Calculated properties

bare GaN(10-10), ordered monolayer of the sulfonic acid C6H6O3S (R-SO3H → RSO3* + H*, R = phenyl, H* on a surface anion), 2.43 molecules per nm², 2 per cell; r2SCAN+rVV10 on rev-vdW-DF2 geometries (remark: not checked against measurements); energy change per molecule on reaction of the gas with the uncoated surface (negative if energy is released): -4.36 eV
bare tetragonal SrTiO3(001), SrO-ended, ordered monolayer of the phosphonic acid C10H6F17O3P (R-PO(OH)2 → RPO3H* + H*, R = 1H,1H,2H,2H-perfluorodecyl, H* on a surface anion), packing density 2.2 molecules/nm², 2 per supercell; BEEF-vdW on rev-vdW-DF2 geometries (remark: not checked against measurements; protons moved, so the layer isn't quite the equation's product; includes a rearrangement of the surface); energy change per molecule on reaction of the gas with the uncoated surface (negative if energy is released): -4.00 eV
bare rutile SnO2(110), ordered monolayer of the phosphonic acid C6H7O3P (R-PO(OH)2 → RPO3H* + H*, R = phenyl, H* on a surface anion), 3.11 molecules per nm², 2 per cell; BEEF-vdW on rev-vdW-DF2 geometries (remark: not checked against measurements; sensitive to the slab's thickness; a proton has passed between the heads, so the equation gives their average form); energy change per molecule on reaction of the gas with the uncoated surface (negative if energy is released): -2.93 eV
bare RuAl(110), ordered monolayer of the alcohol C10H5F17O (R-OH → RO* + ½ H2, R = 1H,1H,2H,2H-perfluorodecyl), 2.28 molecules per nm², 2 per cell; rev-vdW-DF2 (remark: not checked against measurements; r2SCAN+rVV10's magnetism here may be an artefact); energy change per molecule on reaction of the gas with the uncoated surface (negative if energy is released): -1.68 eV; SAM formation energy per area vs the unfunctionalized surface and gas-phase precursor (favorable when negative): -3.8 eV/nm²; φ (uncoated substrate): 4.95 eV
bare NiAl(110) surface, ordered monolayer of the thiol C11H24OS (R-SH → RS* + ½ H2, R = 11-hydroxyundecyl), packing density 4.33 molecules/nm², 1 per supercell; BEEF-vdW on rev-vdW-DF2 geometries (remark: not checked against measurements); energy change per molecule on reaction of the gas with the uncoated surface (negative if energy is released): -1.48 eV; φ (uncoated substrate): 4.93 eV
bare Au(111) substrate, ordered monolayer of the carboxylic acid C13H10O2 (R-COOH → RCOO* + ½ H2, R = biphenyl-4-yl), packing density 3.43 molecules/nm², 1 per supercell; optB88-vdW on rev-vdW-DF2 geometries (remark: not checked against measurements; without the herringbone reconstruction); energy change per molecule on reaction of the gas with the uncoated surface (negative if energy is released): -0.60 eV
bare Al(111) substrate, ordered monolayer of the carboxylic acid C7H6O2 (R-COOH → RCOO* + ½ H2, R = phenyl), packing density 4.84 molecules/nm², 2 per supercell; optB88-vdW on rev-vdW-DF2 geometries (remark: not checked against measurements; a thicker slab binds a little more weakly); energy change per molecule on reaction of the gas with the uncoated surface (negative if energy is released): -2.42 eV
bare Ag(111) substrate, ordered monolayer of the carboxylic acid C7H5F9O2 (R-COOH → RCOO* + ½ H2, R = 1H,1H,2H,2H-perfluorohexyl), packing density 2.78 molecules/nm², 1 per supercell; rev-vdW-DF2 (remark: not checked against measurements); energy change per molecule on reaction of the gas with the uncoated surface (negative if energy is released): -0.61 eV; SAM formation energy per area vs the unfunctionalized surface and gas-phase precursor (favorable when negative): -1.7 eV/nm²; φ (uncoated substrate): 4.77 eV
bare CoSi2(111), ending in a Si-Co-Si trilayer, ordered monolayer of the amine C12H27N (R-NH2 → RNH2*, R = dodecyl), packing density 3.28 molecules/nm², 2 per supercell; rev-vdW-DF2 (remark: not checked against measurements); energy change per molecule on reaction of the gas with the uncoated surface (negative if energy is released): -1.77 eV; SAM formation energy per area vs the unfunctionalized surface and gas-phase precursor (favorable when negative): -5.8 eV/nm²; φ (uncoated substrate): 5.32 eV
clean wz-ZnO(10-10) surface, ordered monolayer of the carboxylic acid C7HF5O2 (R-COOH → RCOO* + H*, R = pentafluorophenyl, H* on a surface anion), packing density 2.39 molecules/nm², 2 per supercell; rev-vdW-DF2 (remark: not checked against measurements); energy change per molecule on reaction of the gas with the uncoated surface (negative if energy is released): -2.72 eV; SAM formation energy per area vs the unfunctionalized surface and gas-phase precursor (favorable when negative): -6.5 eV/nm²
adsorbate-free rutile-type GeO2(110), ordered monolayer of the sulfonic acid C12H26O3S (R-SO3H → RSO3* + H*, R = dodecyl, H* on a surface anion), packing density 3.74 molecules/nm², 2 per supercell; r2SCAN+rVV10 on rev-vdW-DF2 geometries (remark: not checked against measurements; sensitive to the slab's thickness); energy change per molecule on reaction of the gas with the uncoated surface (negative if energy is released): -3.28 eV
bare Ni(111) substrate, ordered monolayer of the thiol C6H6S (R-SH → RS* + ½ H2, R = phenyl), packing density 3.85 molecules/nm², 2 per supercell; optB88-vdW on rev-vdW-DF2 geometries (remark: not checked against measurements; a ring has leant over, and binds through its carbons); energy change per molecule on reaction of the gas with the uncoated surface (negative if energy is released): -1.95 eV
(-111) face of bare monoclinic ZrO2, ordered monolayer of the sulfonic acid C6H6O3S (R-SO3H → RSO3* + H*, R = phenyl, H* on a surface anion), packing density 2.25 molecules/nm², 1 per supercell; BEEF-vdW on rev-vdW-DF2 geometries (remark: not checked against measurements); energy change per molecule on reaction of the gas with the uncoated surface (negative if energy is released): -2.75 eV
bare Ir(111), ordered monolayer of the carboxylic acid C13H23F3O2 (R-COOH → RCOO* + ½ H2, R = 12,12,12-trifluorododecyl), 3.93 molecules per nm², 1 per cell; rev-vdW-DF2 (remark: not checked against measurements; a thicker slab probably binds a little more strongly); energy change per molecule on reaction of the gas with the uncoated surface (negative if energy is released): -1.74 eV; SAM formation energy per area vs the unfunctionalized surface and gas-phase precursor (favorable when negative): -6.8 eV/nm²
bare RuO2(110) surface, ordered monolayer of the amine C6H7N (R-NH2 → RNH2*, R = phenyl), packing density 2.55 molecules/nm², 1 per supercell; optB88-vdW on rev-vdW-DF2 geometries (remark: not checked against measurements; r2SCAN+rVV10's magnetism here may be an artefact; without spin, though the layer may be magnetic); energy change per molecule on reaction of the gas with the uncoated surface (negative if energy is released): -2.49 eV
adsorbate-free rutile-type TiO2(110), ordered monolayer of the amine C12H27N (R-NH2 → RNH2*, R = dodecyl), packing density 2.61 molecules/nm², 1 per supercell; r2SCAN+rVV10 on rev-vdW-DF2 geometries (remark: not checked against measurements; sensitive to the slab's thickness); energy change per molecule on reaction of the gas with the uncoated surface (negative if energy is released): -2.43 eV